First-principles data

Crystal	Case	Theory	Remark	Result
clean c-TaN(100), distorted	reaction Ru(EtCp)(dmpd) → C14H19Ru* + H* (by C-H scission, on the surface's metal atoms; Ru(EtCp)(dmpd) = (2,4-dimethylpentadienyl)(ethylcyclopentadienyl)ruthenium), supercell area 1.54 nm², p_gas = 10 Pa	transition-state theory on rev-vdW-DF2//r2SCAN+rVV10	this method missed its lab check on sticking probabilities; a higher saddle may lie on the way; a structure isn't fully relaxed; its electronic state is in doubt; other bonds change too; the ideal slab's distortion is peculiar to this cell	log10 of the backward rate constant (s⁻¹) at 250 °C 5.1; decadic logarithm of the reaction probability per incident molecule at 250 °C 0.0
bare (0001) face of ruthenium	reaction C3H8ClSi* + H2O → SiMe3Cl + OH* at a full inhibitor layer of chlorotrimethylsilane (bound by SiMe3Cl → SiC3H8Cl* + ½ H2; 2.5 per nm²), supercell area 1.57 nm², p_gas = 10 Pa	transition-state theory on optB88-vdW//r2SCAN+rVV10	r2SCAN+rVV10 missed its lab check on layers' densities and losses; a barrierless path may exist; a higher saddle may lie on the way; other bonds change too; some of the layer's molecules broke further as it was packed	log10 of the backward rate constant (s⁻¹) at 250 °C 2.5; decadic logarithm of the reaction probability per incident molecule at 250 °C -3.6
bare (100) face of TiN	reaction Mo(cht)(CO)3 → Mo(cht)(CO)2* + CO* (and then CO leaves to the gas; Mo(cht)(CO)3 = tricarbonyl(cycloheptatriene)molybdenum) at a full inhibitor layer of pyridine (bound by pyridine → C5H4N* + ½ H2; 4.5 per nm²), less one molecule per cell,, supercell area 1.78 nm², p_gas = 10 Pa	transition-state theory on rev-vdW-DF2//r2SCAN+rVV10	not checked against measurements; a spectator ligand has slipped on or left its metal; an unconfirmed saddle; with estimated vibrations	log10 of the backward rate constant (s⁻¹) at 250 °C 8.4; decadic logarithm of the reaction probability per incident molecule at 250 °C -21.6
product state of O-H* + MoOF4 → O-MoOF3* + HF on hydroxylated monoclinic ZrO2(-111) (4.5 bridging OH nm⁻²)	reaction MoOF3* + H2 → MoHOF2* + HF, supercell area 1.33 nm², p_gas = 10 Pa	transition-state theory on ωB97M-V//r2SCAN+rVV10	not checked against measurements; the saddle may be that of another motion	log10 of the backward rate constant (s⁻¹) at 250 °C 10.3; decadic logarithm of the reaction probability per incident molecule at 250 °C -14.8
amorphous HfO2 with 6.7 OH per nm²	reaction O-H* + SiMe2(nOct)(NMe2) → O-SiMe2(nOct)* + HNMe2 (SiMe2(nOct)(NMe2) = (dimethylamino)dimethyl(octyl)silane), 2.39 nm² cell, gas at 10 Pa	transition-state theory on rev-vdW-DF2//r2SCAN+rVV10	this method missed its lab check on sticking probabilities; a lower path may exist; one patch of a glass that a learned potential made	log10 of the backward rate constant (s⁻¹) at 250 °C -3.9; decadic logarithm of the reaction probability per incident molecule at 250 °C -10.5
amorphous Si3N4 with 4.3 NH2 and 4.3 NH per nm²	reaction [C4H10O3Si]H* + MoCl5 → [C4H10O3Si]MoCl4* + HCl at a full inhibitor layer of butyltrihydroxysilane (bound by Si(nBu)(OH)3 + NH2* → SiC4H11O3* + NH3; 3.4 per nm²), 1.16 nm² cell, gas at 10 Pa	transition-state theory on r2SCAN+rVV10	not checked against measurements; from a constrained structure, not a true saddle; its edge-sharing tetrahedra may be unusually reactive; one patch of a glass that a learned potential made; the slab has a lower form; with estimated vibrations	log10 of the backward rate constant (s⁻¹) at 400 °C 10.0; decadic logarithm of the reaction probability per incident molecule at 400 °C -8.3
clean CoSi2(111) terminated by a Si-Co-Si trilayer	reaction Ru(tmm)(CO)3 → Ru(tmm)(CO)2* + CO* (with further changes of bonds; Ru(tmm)(CO)3 = tricarbonyl(trimethylenemethane)ruthenium), supercell area 1.10 nm², p_gas = 10 Pa	transition-state theory on rev-vdW-DF2//r2SCAN+rVV10	this method missed its lab check on sticking probabilities; a higher saddle may lie on the way; a lower path may exist; a lower, reacted state exists; other bonds change too	log10 of the backward rate constant (s⁻¹) at 250 °C 3.4
hydroxylated α-cristobalite SiO2(101) (4.9 single silanols/nm²)	reaction O-H* + HfCl4 → O-HfCl3* + HCl at a full inhibitor layer of (dimethylamino)trimethylsilane (bound by SiMe3(NMe2) + H* → SiC3H9* + C2H7N; 2.5 per nm²), supercell area 1.63 nm², p_gas = 10 Pa	transition-state theory on HSE06-D3(BJ)//r2SCAN+rVV10	not checked against measurements; from a constrained structure, not a true saddle; the true top may be higher; with estimated vibrations	log10 of the backward rate constant (s⁻¹) at 250 °C 12.3
bare Cu(111)	reaction [C5H7O2]* + HfCp(OMe)3 → OMe* + [C5H7O2]Hf(C5H5)(OMe)2* (HfCp(OMe)3 = (cyclopentadienyl)trimethoxohafnium) at a full inhibitor layer of acetylacetone (enol) (bound by Hacac → C5H7O2* + ½ H2; 2.7 per nm²), 1.48 nm² cell, gas at 10 Pa	transition-state theory on r2SCAN+rVV10	not checked against measurements; a higher saddle may lie on the way; a product has no bond to the surface, and might desorb; an unconfirmed saddle; with estimated vibrations	log10 of the backward rate constant (s⁻¹) at 250 °C 1.1
amorphous MoO3 with 4.1 OH per nm² (a model of molybdenum's native oxide), carrying the product of O-H* + Mo(NMe2)4 → O-Mo(NMe2)3* + HNMe2	reaction Mo(NMe2)3* + H2 → MoH(NMe2)2* + HNMe2, 1.46 nm² cell, gas at 10 Pa	transition-state theory on rev-vdW-DF2//r2SCAN+rVV10	not checked against measurements; a spin crossing wasn't calculated; its electronic state is in doubt; one patch of a glass that a learned potential made; the precursor's own reaction is doubtful	log10 of the backward rate constant (s⁻¹) at 250 °C 5.1; decadic logarithm of the reaction probability per incident molecule at 250 °C -11.9
bare (111) face of platinum	reaction C6H17N2Si* → CH2* + C5H15N2Si* at a full inhibitor layer of bis(dimethylamino)dimethylsilane (bound by SiMe2(NMe2)2 → SiC6H17N2* + ½ H2; 1.2 per nm²), lateral cell area: 1.67 nm²	transition-state theory on rev-vdW-DF2//r2SCAN+rVV10	r2SCAN+rVV10 missed its lab check on layers' densities and losses; the products may lie far above their lowest places; with estimated vibrations	log10 of the backward rate constant (s⁻¹) at 250 °C 1.8
bare (110) face of tungsten	reaction MoO2Cl2 → MoOCl2* + O* at a full inhibitor layer of aniline (bound by aniline → C6H6N* + ½ H2; 2.7 per nm²), supercell area 1.48 nm², p_gas = 10 Pa	transition-state theory on optB88-vdW//r2SCAN+rVV10	not checked against measurements; a higher saddle may lie on the way; from a constrained structure, not a true saddle; other bonds change too; with estimated vibrations	log10 of the backward rate constant (s⁻¹) at 400 °C 12.1; log10 of the forward turnover frequency in s⁻¹ at 400 °C, neglecting the reverse reaction 4.2
native oxide of Co metal (wurtzite CoO(0001) model, 5.7 bridging OH groups per nm²)	reaction C2H5O* + H2O → EtOH + OH* at a full inhibitor layer of ethanol (bound by EtOH + OH* → C2H5O* + H2O; 5.7 per nm²), supercell area 1.40 nm², p_gas = 10 Pa	transition-state theory on optB88-vdW//r2SCAN+rVV10	r2SCAN+rVV10 missed its lab check on layers' densities and losses; the reference surface relaxed to a lower form; this method nearly closes the oxide's gap	log10 of the backward rate constant (s⁻¹) at 250 °C 10.6; −k_B d ln k_des/d(1/T) of the gaseous product at 250 °C 0.66 eV; 250 °C desorption rate constant of the gaseous product, as log10(k/s⁻¹) 11.1; decadic logarithm of the reaction probability per incident molecule at 250 °C -2.8
bare (111) face of iridium	reaction SiC5H14N* → SiC4H12N* + CH* + H* at a full inhibitor layer of (dimethylamino)trimethylsilane (bound by SiMe3(NMe2) → SiC5H14N* + ½ H2; 1.9 per nm²), lateral cell area: 1.59 nm²	transition-state theory on rev-vdW-DF2//r2SCAN+rVV10	r2SCAN+rVV10 missed its lab check on layers' densities and losses; other bonds change too; the products may lie far above their lowest places; with estimated vibrations	log10 of the backward rate constant (s⁻¹) at 250 °C -1.1
amorphous Al2O3 film surface with an areal OH density of 7.2/nm²	reaction O-H* + AsH3 → O-AsH2* + H2 (with that O pulled off the surface in the product's settled form, so that the unit has no bond to the surface), supercell area 1.11 nm², p_gas = 10 Pa	transition-state theory on ωB97M-V//r2SCAN+rVV10	r2SCAN+rVV10 missed its lab check on sticking probabilities; a lower path may exist; a product has no bond to the surface, and might desorb; includes a surface proton's move; one patch of a glass that a learned potential made; the slab has a lower form	log10 of the backward rate constant (s⁻¹) at 250 °C -3.0
bare NiSi(010) slab cut from the Pnma cell with b as its shortest edge	reaction Ru(EtCp)2 → Ru(EtCp)* + EtCp* (Ru(EtCp)2 = bis(ethylcyclopentadienyl)ruthenium) at a full inhibitor layer of aniline (bound by aniline → C6H6N* + H*; 2.7 per nm²), less one molecule per cell,, supercell area 1.13 nm², p_gas = 10 Pa	transition-state theory on r2SCAN+rVV10	not checked against measurements; from a constrained structure, not a true saddle; the slab has a lower form; with estimated vibrations	log10 of the backward rate constant (s⁻¹) at 250 °C -2.7; decadic logarithm of the reaction probability per incident molecule at 250 °C -4.2
bare tetragonal W2N(001) in the β-Mo2N structure	reaction HfCl4 → HfCl3* + Cl*, supercell area 1.46 nm², p_gas = 10 Pa	transition-state theory on optB88-vdW//r2SCAN+rVV10	r2SCAN+rVV10 missed its lab check on sticking probabilities; a structure isn't fully relaxed; its electronic state is in doubt; the slab has a lower form	log10 of the backward rate constant (s⁻¹) at 250 °C 11.3
bare (110) face of molybdenum	reaction MoO2Cl2 → MoO2Cl2* (between the inhibitors) at a full inhibitor layer of octylphosphonic acid (bound by OctPO3H2 → PC8H18O3* + ½ H2; 5.9 per nm²), less one molecule per cell,, supercell area 1.54 nm², p_gas = 10 Pa	transition-state theory on optB88-vdW//r2SCAN+rVV10	not checked against measurements; a product has no bond to the surface, and might desorb; from a constrained structure, not a true saddle; other bonds change too; the reference layer relaxed to a lower form; the top may be a constrained point on the way into the layer; with estimated vibrations	log10 of the backward rate constant (s⁻¹) at 400 °C -8.5
Si(100)-(2×1):H with one H per dimer atom	reaction Si-H* + MoOCl4 → Si-Cl* + MoHOCl3, supercell area 1.18 nm², p_gas = 10 Pa	transition-state theory on HSE06-D3(BJ)//r2SCAN+rVV10	r2SCAN+rVV10 missed its lab check on sticking probabilities	log10 of the backward rate constant (s⁻¹) at 250 °C 4.7; decadic logarithm of the reaction probability per incident molecule at 250 °C -4.0
Si0.5Ge0.5(100)-(2×1) with the dangling bond of each dimer atom saturated by one H	reaction Ge-H* + MoOCl4 → Ge-MoOCl3* + HCl, supercell area 1.22 nm², p_gas = 10 Pa	transition-state theory on HSE06-D3(BJ)//r2SCAN+rVV10	r2SCAN+rVV10 missed its lab check on sticking probabilities; its electronic state is in doubt; one random arrangement of the alloy; with estimated vibrations	log10 of the backward rate constant (s⁻¹) at 250 °C 4.8; decadic logarithm of the reaction probability per incident molecule at 250 °C -3.4